When a CuAu-I-type MnPt(110)/hexagonal CdS(10-10) stack is calculated with r2SCAN+rVV10 (remark: this method failed a lab check: work of separation), the work per unit area to separate the interface into two free surfaces is 1.44 J/m². We ran r2SCAN+rVV10 on a cubic BaSe(100)/cubic antiperovskite Ca3PN(100) stack and found that its work per unit area to separate the interface into two free surfaces is 0.812 J/m², its minimum interfacial distance is 2.58 Å and its interfacial dipole is -0.349 eV. When F-43m ZnS(110) on P31c Si3N4(10-10) is calculated with r2SCAN+rVV10, the work per unit area to separate the interface into two free surfaces is 1.54 J/m², the minimum interfacial distance is 2.00 Å and the interfacial dipole is 0.684 eV. We ran r2SCAN+rVV10 on a tetragonal Nb5Se4(110)/tetragonal Ti5Se4(110) stack and found that its work per unit area to separate the interface into two free surfaces is 1.78 J/m², its minimum interfacial distance is 2.53 Å and its Φ(film) − Φ(substrate) is 0.0544 eV. When a cubic Co2MnSi(110)/cubic TiIr3(110) stack is calculated with r2SCAN+rVV10, the work per unit area to separate the interface into two free surfaces is 4.86 J/m², the minimum interfacial distance is 2.44 Å and the Φ(film) − Φ(substrate) is 0.0220 eV. We ran r2SCAN+rVV10 on an orthorhombic NiGe(011)/trigonal BaMg2Sb2(0001) stack (remark: this method failed a lab check: work of separation) and found that its work per unit area to separate the interface into two free surfaces is 1.15 J/m². We ran r2SCAN+rVV10 on an orthorhombic SrH2(001)/orthorhombic Ag2GeS3(010) stack and found that its work per unit area to separate the interface into two free surfaces is 1.30 J/m², its minimum interfacial distance is 1.60 Å and its interfacial dipole is -1.42 eV. We ran r2SCAN+rVV10 on a cubic TiW(110) [bcc (110)]/CsCl-type ErMg(110) stack, coincidence cell 3 and found that its work per unit area to separate the interface into two free surfaces is 2.94 J/m², its minimum interfacial distance is 2.88 Å and its Φ(film) − Φ(substrate) is 0.885 eV. We ran r2SCAN+rVV10 on an ε-Ni3N(10-11)/tetragonal TaO2(110) stack and found that its work per unit area to separate the interface into two free surfaces is 2.28 J/m², its minimum interfacial distance is 1.90 Å and its Φ(film) − Φ(substrate) is 0.987 eV. When P63/mmc Cd(0001) on Fm-3m HfO2(111) is calculated with r2SCAN+rVV10 (remark: this method failed a lab check: work of separation), the work per unit area to separate the interface into two free surfaces is 0.458 J/m². We ran r2SCAN+rVV10 on a bct In(101)/orthorhombic AuSn4(001) stack, coincidence cell 4 and found that its work per unit area to separate the interface into two free surfaces is 0.999 J/m², its minimum interfacial distance is 2.92 Å and its Φ(film) − Φ(substrate) is -0.309 eV. When P63/mmc AlTi4N3(0001) on C2/c ZrMo2O8(20-1) is calculated with r2SCAN+rVV10 (remark: this method failed a lab check: work of separation), the work per unit area to separate the interface into two free surfaces is 4.33 J/m². When P63/mmc Ho(0001) on Fm-3m Al(111) is calculated with r2SCAN+rVV10, the work per unit area to separate the interface into two free surfaces is 2.66 J/m², the minimum interfacial distance is 2.88 Å and the Φ(film) − Φ(substrate) is -0.743 eV. When an Ir(111)/LaOBr(001) stack is calculated with r2SCAN+rVV10 (remark: this method failed a lab check: a work of adhesion's change between two substrates), the reversible work per unit area to separate the interface into two free surfaces is 0.420 J/m², the Wad (capped at 2γ_metal) is 0.419 J/m² and the θc is 149 degrees. When a tetragonal Na2HgO2(001)/cubic Si(111) stack, coincidence cell 3 is calculated with r2SCAN+rVV10, the work per unit area to separate the interface into two free surfaces is 2.18 J/m², the minimum interfacial distance is 1.60 Å and the interfacial dipole is -1.23 eV. We ran r2SCAN+rVV10 on a L12 Ni3Si(110)/tetragonal AgGaS2(101) stack (remark: this method failed a lab check: work of separation) and found that its work per unit area to separate the interface into two free surfaces is 2.24 J/m². When a cubic Ir(110)/tetragonal SnO2(100) stack is calculated with r2SCAN+rVV10 (remark: this method failed a lab check: work of separation), the work per unit area to separate the interface into two free surfaces is 2.36 J/m². We ran r2SCAN+rVV10 on a CaF2-type NiSi2(111)/rhombohedral LiRhO2(0001) stack, coincidence cell 2 (remark: this method failed a lab check: work of separation) and found that its work per unit area to separate the interface into two free surfaces is 0.593 J/m². We ran r2SCAN+rVV10 on a cubic LuMg(100)/hexagonal Ru(10-11) stack, coincidence cell 3 and found that its work per unit area to separate the interface into two free surfaces is 4.23 J/m², its minimum interfacial distance is 2.56 Å and its Φ(film) − Φ(substrate) is -1.82 eV. We ran r2SCAN+rVV10 on a TiO2(101) [I41/amd]/ε-GaSe(0001) stack and found that its work per unit area to separate the interface into two free surfaces is 0.262 J/m², its minimum interfacial distance is 3.05 Å and its interfacial dipole is 0.0720 eV. We ran r2SCAN+rVV10 on a monoclinic ScAl3N4(010) [wurtzite (11-20)]/monoclinic AlGa3N4(010) [wurtzite (11-20)] stack and found that its work per unit area to separate the interface into two free surfaces is 4.49 J/m², its minimum interfacial distance is 1.86 Å and its interfacial dipole is -1.20 eV. When a cubic Cu3Au(111)/trigonal Mg4Ta2O9(0001) stack is calculated with r2SCAN+rVV10 (remark: this method failed a lab check: work of separation), the work per unit area to separate the interface into two free surfaces is 0.730 J/m². When Pm-3m CoAl(111) on P63mc CdS(10-10), fit 2 is calculated with r2SCAN+rVV10 (remark: this method failed a lab check: work of separation), the work per unit area to separate the interface into two free surfaces is 2.19 J/m². When a rhombohedral Ga2O3(0001)/cubic ZnTe(111)B stack is calculated with r2SCAN+rVV10, the work per unit area to separate the interface into two free surfaces is 1.10 J/m², the minimum interfacial distance is 1.97 Å and the interfacial dipole is -0.0542 eV.